First-principles data

formula & symmetry & theory & remark & result & lab value \\
\hline
B1 sodium iodide & - & PBEsol & - & top Γ-point phonon frequency ν_max with the long-range dipole-dipole (LO-TO) correction 172 cm^-1; long-wavelength LO phonon frequency ω_LO 172 cm^-1 & zone-centre LO phonon = 170 cm⁻¹ (NaCl structure, 100 K, inelastic neutron scattering) \\
K3YF6 & P21/c & HSE06+D3 & - & top Γ-point phonon frequency ν_max with the long-range dipole-dipole (LO-TO) correction 477 cm^-1 & - \\
KEuGeS₄ & #4 & BLYP & the same as without the splitting, since it is a metal in BLYP & top Γ-point phonon frequency ν_max with the long-range dipole-dipole (LO-TO) correction 363 cm^-1 & - \\
Ta₄AlC₃ MAX phase & - & revTPSS & the same as without the splitting, since it is a metal in revTPSS & top Γ-point phonon frequency ν_max with the long-range dipole-dipole (LO-TO) correction 727 cm^-1 & - \\
rubidium hexafluorozirconate & #164 & PBEsol, harmonic, on the crystal relaxed again in that & - & top Γ-point phonon frequency ν_max with the long-range dipole-dipole (LO-TO) correction 573 cm^-1 & - \\
scheelite-type calcium molybdate & - & PBE+D3 & - & top Γ-point phonon frequency ν_max with the long-range dipole-dipole (LO-TO) correction 892 cm^-1 & - \\
rock salt strontium oxide & #225 & B3LYP & - & top Γ-point phonon frequency ν_max with the long-range dipole-dipole (LO-TO) correction 467 cm^-1; long-wavelength LO phonon frequency ω_LO 467 cm^-1 & zone-centre LO phonon = 487 cm⁻¹ (approximate, from high-frequency cut-off, second-order Raman) \\
hcp magnesium & - & SCAN & the same as without the splitting, since it has no polar mode & top Γ-point phonon frequency ν_max with the long-range dipole-dipole (LO-TO) correction 241 cm^-1 & - \\
zinc blende copper(I) chloride & #216 & PBE+D3 & - & top Γ-point phonon frequency ν_max with the long-range dipole-dipole (LO-TO) correction 196 cm^-1; long-wavelength LO phonon frequency ω_LO 196 cm^-1 & zone-centre LO phonon = 210 cm⁻¹ (zincblende) \\
3C-silicon carbide & #216 & PBEsol & - & top Γ-point phonon frequency ν_max with the long-range dipole-dipole (LO-TO) correction 957 cm^-1; long-wavelength LO phonon frequency ω_LO 957 cm^-1 & zone-centre LO phonon = 972.2 cm⁻¹ (cubic, 298 K, Raman scattering) \\
hcp zinc & #194 & HSEsol & the same as without the splitting, since it has no polar mode & top Γ-point phonon frequency ν_max with the long-range dipole-dipole (LO-TO) correction 138 cm^-1 & - \\
CdI2-type zirconium diselenide & - & r2SCAN+rVV10, harmonic & - & top Γ-point phonon frequency ν_max with the long-range dipole-dipole (LO-TO) correction 264 cm^-1 & - \\
ilmenite-type cobalt titanate & - & LDA & the same as without the splitting, since it is a metal in LDA & top Γ-point phonon frequency ν_max with the long-range dipole-dipole (LO-TO) correction 617 cm^-1 & - \\
fluorite CdF2 & Fm-3m & PBE & - & top Γ-point phonon frequency ν_max with the long-range dipole-dipole (LO-TO) correction 358 cm^-1; long-wavelength LO phonon frequency ω_LO 358 cm^-1 & zone-centre LO phonon = 384 cm⁻¹ (fluorite, single crystal, 295 K) \\
rock salt lithium chloride & #225 & HSE06 & - & top Γ-point phonon frequency ν_max with the long-range dipole-dipole (LO-TO) correction 396 cm^-1; long-wavelength LO phonon frequency ω_LO 396 cm^-1 & zone-centre LO phonon = 398 cm⁻¹ (derived from TO frequency and measured dielectric constants, Lyddane-Sachs-Teller relation) \\
chalcostibite CuSbS2 & Pnma & revPBE & - & top Γ-point phonon frequency ν_max with the long-range dipole-dipole (LO-TO) correction 318 cm^-1 & - \\
cadmium silicon phosphide chalcopyrite & - & r2SCAN & - & top Γ-point phonon frequency ν_max with the long-range dipole-dipole (LO-TO) correction 502 cm^-1 & - \\
orthorhombic PdSe2 & Pbca & PBE+D3 & the same as without the splitting, since it is a metal in PBE+D3 & top Γ-point phonon frequency ν_max with the long-range dipole-dipole (LO-TO) correction 210 cm^-1 & - \\
magnesium ferrite & #74 & optB86b-vdW & the same as without the splitting, since it is a metal in optB86b-vdW & top Γ-point phonon frequency ν_max with the long-range dipole-dipole (LO-TO) correction 620 cm^-1 & - \\
YbTe & Fm-3m & optB86b-vdW & the same as without the splitting, since it is a metal in optB86b-vdW & top Γ-point phonon frequency ν_max with the long-range dipole-dipole (LO-TO) correction 121 cm^-1 & zone-centre LO phonon = 145 cm⁻¹ (IR) \\
silver molybdate & #227 & BLYP & - & top Γ-point phonon frequency ν_max with the long-range dipole-dipole (LO-TO) correction 816 cm^-1 & - \\
211 MAX phase Ta₂AlC & - & MS2 & the same as without the splitting, since it is a metal in MS2 & top Γ-point phonon frequency ν_max with the long-range dipole-dipole (LO-TO) correction 685 cm^-1 & - \\
cubic aluminum nitride & #216 & HSEsol & - & top Γ-point phonon frequency ν_max with the long-range dipole-dipole (LO-TO) correction 926 cm^-1; long-wavelength LO phonon frequency ω_LO 926 cm^-1 & zone-centre LO phonon = 897 cm⁻¹ (zincblende) \\
Cu3N & Pm-3m & PBE+D3 & - & top Γ-point phonon frequency ν_max with the long-range dipole-dipole (LO-TO) correction 677 cm^-1; long-wavelength LO phonon frequency ω_LO 677 cm^-1 & - \\